DFT results

crystal & space group & system & method & remark & result \\
\hline
H interstitial in amorphous In-Ga-Zn-O (In:Ga:Zn = 2:2:1) & - & realization no. 1 of the 168-atom cell, electron chemical potential at the CBM, atomic reference ½H2 & r²SCAN & a learned potential made the glass; not checked against measurements & formation energy E^f[X^q] of the lowest-energy site, q = +1 -1.22 eV; lowest formation energy over sites at charge -1, considering only hydride configurations at -1 0.99 eV \\
Ta4N3 & I4/mmm & Al migration by the vacancy mechanism, an ordered alloy, on Ta's site, paired with a vacancy of Ta, rich limits set by the pure elements or spontaneous vacancies, ignoring other compounds & r²SCAN & this method missed its lab check; diffusion in real samples may be far faster & diffusion activation energy at the equilibrium vacancy concentration under Ta-rich conditions 4.17 eV; diffusion activation energy at the equilibrium vacancy concentration under N-rich conditions 3.88 eV \\